Computed values

DFT (r2SCAN) predicts that monoclinic W₂As₃ (C2/m, #12) has a density of states within about 0.4 eV of the Fermi level of 0.342 states/eV per atom.
DFT (PBEsol) gives MgPd2Al2 (P-1) a density of states within about 0.4 eV of the Fermi level of 0.364 states/eV per atom.
LDA (VWN) predicts that Sn5Te7 (P-3m1) has a density of states within about 0.4 eV of the Fermi level of 0.545 states/eV per atom.
DFT (r2SCAN) predicts that a neutral platinum vacancy defect (5-fold site) in tetragonal Ca₂ZrPt₃Ge₄ (P4̄m2, #115) (30-atom cell) has a density of states within about 0.4 eV of the Fermi level of 0.420 states/eV per atom.
hybrid DFT (HSE06) gives Pt substituting for Au (5-fold site) in LaAu3In4 (P4/mmm) (1 in 12) a density of states within about 0.4 eV of the Fermi level of 0.366 states/eV per atom.
hybrid DFT (HSE06) predicts that substitutional aluminum on the magnesium site (12-fold site) in tetragonal magnesium germanide (P4/nmm, #129) (1 in 16) has a density of states within about 0.4 eV of the Fermi level of 0.201 states/eV per atom.
DFT (r2SCAN) gives substitutional oxygen on the nitrogen site (next to 3 V and 3 Zr) in rhombohedral Zr₂Ti₂VN₅ (R3m, #160) (1 in 20) a density of states within about 0.4 eV of the Fermi level of 0.416 states/eV per atom.
DFT (PBEsol) gives monoclinic Sc₆Bi₂SbSe₃ (C2/m, #12) a density of states within about 0.4 eV of the Fermi level of 0.493 states/eV per atom, a shear modulus (Hill average) of 44.36 GPa, a Young's modulus (Hill average) of 111.7 GPa, a highest zone-centre vibration of the computed cell of 241.1 cm⁻¹, an energy of mixing from Sc2BiSe and Sc2SbSe in the R-3m structure of 1.456 meV/atom and a Poisson's ratio (Hill average) of 0.259.
DFT (PBEsol) predicts that a neutral lanthanum vacancy defect in tetragonal CaLa₂SnN (P4/mmm, #123) (30-atom cell) has a density of states within about 0.4 eV of the Fermi level of 0.373 states/eV per atom.
optB88-vdW gives neutral ruthenium on the bismuth site (site 1 of 2) in rhombohedral NaRuBi₂O₆ (R3, #146) (30-atom cell) a density of states within about 0.4 eV of the Fermi level of 0.547 states/eV per atom.
optPBE-vdW predicts that tetragonal AgCu₂Al₄ (I4mm, #107) has a density of states within about 0.4 eV of the Fermi level of 0.346 states/eV per atom.
DFT (PBEsol) predicts that a neutral aluminum vacancy defect (next to 2 Cu and 6 Ru) in orthorhombic NbRu₄CuAl₄ (Amm2, #38) (40-atom cell) has a density of states within about 0.4 eV of the Fermi level of 0.350 states/eV per atom.
BLYP gives Zr substituting for Y in LaYOs4 (F-43m) (1 in 4) a density of states within about 0.4 eV of the Fermi level of 1.083 states/eV per atom.
DFT (r2SCAN) gives a neutral Sb vacancy in Sc4SnC2Sb (P-6m2) (32-atom cell) a density of states within about 0.4 eV of the Fermi level of 0.349 states/eV per atom.
BEEF-vdW gives trigonal Pd₆Ge₂Sb (P31m, #157) a density of states within about 0.4 eV of the Fermi level of 0.239 states/eV per atom.
DFT (LDA) gives monoclinic TaPt₂Se₂S₃Te (Cm, #8) a density of states within about 0.4 eV of the Fermi level of 0.306 states/eV per atom.
DFT (PBEsol) predicts that rhombohedral ScIn₃C₂S₂ (R3̄m, #166) has a density of states within about 0.4 eV of the Fermi level of 0.258 states/eV per atom and an energy of mixing from Sc2CS and In2CS in the R-3m structure of 32.30 meV/atom.
DFT (r2SCAN) gives substitutional zinc on the gallium site in monoclinic Ru₂GaB (P2₁/m, #11) (1 in 8) a density of states within about 0.4 eV of the Fermi level of 0.380 states/eV per atom.
hybrid DFT (HSE06) gives tetragonal Mg₂TaPd₉ (P4/mmm, #123) a density of states within about 0.4 eV of the Fermi level of 0.458 states/eV per atom.
BLYP predicts that orthorhombic SrLaSi₃ (Cmcm, #63) has a density of states within about 0.4 eV of the Fermi level of 0.557 states/eV per atom.
DFT (PBEsol) gives substitutional indium on the ruthenium site in hexagonal RuCo₂Ni (P6̄m2, #187) (1 in 9) a density of states within about 0.4 eV of the Fermi level of 1.255 states/eV per atom, a spin polarisation near the Fermi level of -33.11 %, a net spin moment of the cell of 32.54 μB and a largest spin moment on one atom of 1.583 μB.
DFT (PBEsol) gives a neutral germanium vacancy defect (site 5 of 6) in rhombohedral SnGe₆ (R3̄m, #166) (42-atom cell) a density of states within about 0.4 eV of the Fermi level of 0.205 states/eV per atom.
DFT (LDA) gives a neutral selenium vacancy defect (next to 1 Ca, 3 Sc and 2 Y) in monoclinic CaYSc₂Se₄ (P2/m, #10) (32-atom cell) a density of states within about 0.4 eV of the Fermi level of 0.536 states/eV per atom.
DFT (r2SCAN) predicts that monoclinic In₃AlN₃As (Pm, #6) has a density of states within about 0.4 eV of the Fermi level of 0.133 states/eV per atom.
hybrid DFT (HSE06) gives substitutional germanium on the aluminum site in hexagonal LaCo₄Al (P6̄m2, #187) (1 in 6) (remark: doubtful: the cell isn't fully relaxed) a density of states within about 0.4 eV of the Fermi level of 0.405 states/eV per atom, a spin polarisation near the Fermi level of -9.90 %, a net spin moment of the cell of 39.42 μB and a largest spin moment on one atom of 2.229 μB.
DFT (PBEsol) gives a neutral rhodium vacancy defect in rhombohedral Ti₄Rh₃ (R3̄, #148) (28-atom cell) a density of states within about 0.4 eV of the Fermi level of 1.000 states/eV per atom.
DFT (r2SCAN) gives Co substituting for Ni in Pd2Ni2GeSi (P4mm) (1 in 8) a density of states within about 0.4 eV of the Fermi level of 0.188 states/eV per atom.
DFT (r2SCAN) predicts that a neutral indium vacancy defect in trigonal Zr₈In₂C₃N₃ (P3̄m1, #164) (48-atom cell) has a density of states within about 0.4 eV of the Fermi level of 0.332 states/eV per atom.
vdW-DF3-opt1 gives substitutional titanium on the vanadium site in L12 VRh₃ (12.5% Ti) a density of states within about 0.4 eV of the Fermi level of 0.742 states/eV per atom.
DFT (r2SCAN) predicts that tetragonal Ta₂MnRu₃ (P4/mmm, #123) has a density of states within about 0.4 eV of the Fermi level of 0.420 states/eV per atom, a spin polarisation near the Fermi level of 11.48 % and a largest spin moment on one atom of 4.008 μB.
DFT (PBEsol) gives a neutral aluminum vacancy defect in Heusler V₃Al (32-atom cell) (remark: doubtful: the average over energy may be far from the value at the Fermi level itself, and can even change the other way) a density of states within about 0.4 eV of the Fermi level of 1.148 states/eV per atom.
DFT (PBEsol) gives a neutral germanium vacancy defect (next to 4 Ge, 2 Ta and 2 Ti) in tetragonal TiTaCu₂Ge₄ (P4mm, #99) (32-atom cell) a density of states within about 0.4 eV of the Fermi level of 0.367 states/eV per atom.